Computed values

At the rev-vdW-DF2 level, the dissociation of adsorbed CFO into adsorbed CF and O on W(110) (remark: this method missed its lab check) shows an intrinsic activation energy of the surface step, from the adsorbed reactant of 0.24 eV.
At the PBEsol level, W at the Σ3 (111)[1-10] symmetric tilt grain boundary of bcc Mo (A = 0.69 nm² per solute) (remark: only its sign in r2SCAN was checked against measurements) shows a Rice-Wang change in work of separation per solute atom, solute at its most stable site on either fracture surface (negative if embrittling) of 0.04 eV.
At the ωB97M-V/C-PCM//B3LYP-D4 level, the solution-phase reaction HBr + GaCl$_{2}$(AsH$_{2}$)(H$_{2}$O) → AsH$_{3}$ + GaBrCl$_{2}$(H$_{2}$O) (solvent: water) (undissociated species, c = 1 mol/L, pure H2O as implicit solvent only) (remark: checked against only a few measurements) shows a ΔG at 25 °C of -58.4 kJ mol⁻¹.
At the scalar-relativistic r2SCAN level, an isolated system of one neutral magnesium atom and one neutral scandium atom (lowest state identified, atoms colliding head-on, vs. initial relative kinetic energy) (remark: not checked against measurements) shows a distance of closest approach at 1000 eV of 0.4187 Å and a distance of closest approach at 3000 eV of 0.2595 Å.